Calculated properties

| compound | space group | case | method | lowest optical phonon frequency at Γ (imaginary shown as negative) [cm⁻¹] |
|---|---|---|---|---|
| monoclinic Al₂B₄PAs₅ | Cm | - | SevenNet-l3i5 (machine-learned potential) | 67.05 |
| orthorhombic Pb₃Hf₃C₄Ge₂ | Pmm2 | - | PET-OMAD-S (machine-learned potential) | -43.68 |
| cubic InZnAgPd | F4̄3m | - | DFT-PBEsol | 102.8 |
| nickeline (NiAs) | P63/mmc | +3% biaxial strain in the (10-10) plane | PET-OMat-S (machine-learned potential) | 106.2 |